Calculated properties

| Crystal | Case | Functional | Remark | Result |
|---|---|---|---|---|
| complexation reaction [B(H$_3$SiO$_4$)(OH)$_2$] + H$_4$SiO$_4$ ⇌ [B(H$_3$SiO$_4$)$_2$(OH)] + H$_2$O in aqueous medium | ligand, in any protonation state: silicate | r2SCAN-D4/SMD//B3LYP-D4 with 12 explicit outer waters | not checked against measurements, and ωB97M-V/SMD's mean absolute error on binding constants is 2.5 log units | base-10 logarithm of the equilibrium constant at 25 °C -2.9 |
| amorphous gallium zinc oxide with an atomic Ga:Zn ratio of 1:5 | Zn atom (bonded to 4 O; 3.85 Å from the defect) at an O vacancy holding one H (charge +1; as H on metal; the missing O was bonded to 1 Ga and 2 Zn; nearest metals Ga at 1.7 Å, Zn at 1.9 Å, Zn at 2.1 Å, Ga at 3.2 Å and Zn at 3.2 Å) | HSE06 on r2SCAN geometries | such values missed their lab check; a learned potential made the glass | ⁶⁷Zn quadrupolar coupling constant C_Q 25.8 MHz |